Calculated properties

With SCAN, we obtain for VTaN2 (space group P-6m2) (external pressure of 3 GPa) an electronic density of states near the Fermi level (within about 0.2 eV) of 0.064 states/eV per atom.
Calculations on shandite-type Sn2Ni3S2 (space group R-3m) ((10-10) in-plane biaxial strain of +1%) with rev-vdW-DF2 yield an electronic density of states near the Fermi level (within about 0.2 eV) of 0.515 states/eV per atom.
Calculations on WZrC2 (space group P-6m2) ((0001) in-plane biaxial strain of -2%) with revPBE yield an electronic density of states near the Fermi level (within about 0.2 eV) of 0.657 states/eV per atom, an avg. Fermi velocity vF of 3.143 10⁵ m/s, a strain energy per atom of 18.18 meV/atom and a mean in-plane stress (negative in compression) of -12.25 GPa.
Calculations on CuCo (space group P-6m2) with r2SCAN yield an electronic density of states near the Fermi level (within about 0.2 eV) of 0.580 states/eV per atom, an avg. Fermi velocity vF of 4.924 10⁵ m/s, a spin polarisation near the Fermi level of -53.88 % and a largest local spin magnetic moment μ_spin of 1.935 Bohr magnetons.
Calculations on Ni2CoSi6 (space group I4/mmm) with LDA (VWN) yield an electronic density of states near the Fermi level (within about 0.2 eV) of 0.155 states/eV per atom.
With AM05, we obtain for Ta3Hf4 (space group Imm2) an electronic density of states near the Fermi level (within about 0.2 eV) of 1.283 states/eV per atom.
Calculations on Pb3Y (space group Pm-3m) with PBEsol yield an electronic density of states near the Fermi level (within about 0.2 eV) of 0.587 states/eV per atom and an avg. Fermi velocity vF of 6.534 10⁵ m/s.
Calculations on MoNbN2 (space group P4/mmm) with LAK yield an electronic density of states near the Fermi level (within about 0.2 eV) of 0.565 states/eV per atom.